Within r²SCAN, Cu4SnSiS6 in Cm is found to have a cell volume per atom of 19 A^3/atom.
Within r²SCAN, RuPtAl2 in P4/mmm is found to have a mass density of 10.68 g/cm3, a mean nearest-neighbour (NN) spacing of 2.606 Å, a length of lattice vector a of 4.178 Å, a c-axis length of 3.117 Å and a mean bond length between the Ru site and its 12 nearest neighbours of 2.722 Å.
Within PET-OMat-S (machine-learned potential), RbLiZnS2 in C2/c is found to have an enthalpy of formation of -1.1 eV/atom.
Within GGA-PBEsol, InGaPAs in P3m1 (+1.6% biaxial (10-10) strain at constant perpendicular cell length) (remark: without LO-TO splitting) is found to have a highest Γ-point phonon frequency of 338 1/cm.